We ran DFT-PBEsol on BaHg5(0001) (P6/mmm) and found that its surface energy per unit area is 0.5 J m-2.